Simulation summary

LaCoHf2N4 [Cmcm] | r²SCAN | magnetic polarization J: 0.23 T | Fermi-level spin polarization: -80 %
Rb2K2P3 [Cmcm] | r²SCAN+rVV10 | valence-band separation Ev1 − Ev2 within the VBM spin channel: 0.09 eV
Y6ZnSb2 [P-62m] | r²SCAN+rVV10 | magnetic polarization J: 0.28 T | Fermi-level spin polarization: 34 %
Ga(PHS3)(SH) [P1] | r²SCAN+rVV10 | volume per atom: 20.4 Å^3/atom
Ba2CaYSe4 [P2/m] | r²SCAN+rVV10 | spectral reflectance R(λ) at 450 nm: 16 % | spectral reflectance R(λ) at 550 nm: 11 % | spectral reflectance R(λ) at 633 nm: 7 % | spectral reflectance R(λ) at 650 nm: 7 %
SrAcCrO4 [I4mm] | r²SCAN+U | volume per atom: 13.9 Å^3/atom
HfIrAl [Pnma] | r²SCAN | principal component of the electric field gradient at the hafnium site: 11.9 ×10²¹ V/m² | EFG asymmetry parameter η at the Hf site: 0.02 | size of the Hf NMR quadrupolar coupling CQ: 969 MHz | highest pure quadrupole resonance frequency of hafnium: 208 MHz | principal component of the electric field gradient at the aluminum site: -1.51 ×10²¹ V/m² | EFG asymmetry parameter η at the Al site: 0.52
Zn2CoTeO6 [C2/c] | r²SCAN+U | principal component of the electric field gradient at the zinc site: -2.54 ×10²¹ V/m² | EFG asymmetry parameter η at the Zn site: 0.84 | size of the Zn NMR quadrupolar coupling CQ: 7.50 MHz | highest pure quadrupole resonance frequency of zinc: 2.04 MHz | principal component of the electric field gradient at the cobalt site: 9.96 ×10²¹ V/m² | EFG asymmetry parameter η at the Co site: 0.55
NaCeNiF6 [P-31c] | r²SCAN+U | first-neighbor distance r(Ni–F): 2.01 Å | first-neighbor distance r(Ce–F): 2.32 Å | first-neighbor distance r(Na–F): 2.32 Å
C6H3F3 [C2/c] | HSE06 | calculated direct gap Eg^dir: 5.63 eV | calculated Eg^SOC: 5.54 eV
V4MoFe3 [Pmmm] | r²SCAN | spectral reflectance R(λ) at 450 nm: 56 % | spectral reflectance R(λ) at 550 nm: 54 % | spectral reflectance R(λ) at 633 nm: 54 % | spectral reflectance R(λ) at 650 nm: 54 %
Ba2Rh2In [Immm] | r²SCAN | imaginary dielectric function ε2 (interband only) at 3 eV: 13 | imaginary dielectric function ε2 (interband only) at 5 eV: 3.7